Calculated properties

zincblende indium arsenide [F4̄3m], tin substitutional on indium (Sn(In)) by DD-RSH-CAM (remark: this method missed its lab check) → highest stable charge 1 e, lowest stable charge 0.00 e